Calculated properties

At the PBEsol level, ZrAuIn in No. 189 (remark: without LO-TO splitting) shows a highest zone-center phonon of 186 cm-1. At the PBEsol level, LaZr8 in No. 139 (remark: without LO-TO splitting) shows a highest zone-center phonon of 170 cm-1. At the PBEsol level, FrAsH in No. 12 (remark: without LO-TO splitting) shows a highest zone-center phonon of 1940 cm-1. At the MEAM (force field) level, MnFe3Ni in I4mm (remark: without LO-TO splitting) shows a highest zone-center phonon of 259 cm-1. According to PBEsol, FrLiZnPo2 in No. 119 (remark: without LO-TO splitting) has a highest zone-center phonon of 312 cm-1. According to PET-OMat-S (machine-learned potential), NbW2Si6 in No. 139 (remark: without LO-TO splitting) has a highest zone-center phonon of 414 cm-1. At the PBEsol level, Ca2PtP in No. 38 (remark: without LO-TO splitting) shows a highest zone-center phonon of 322 cm-1. At the MEAM (force field) level, Pt3Ni4 in No. 166 (remark: without LO-TO splitting) shows a highest zone-center phonon of 298 cm-1.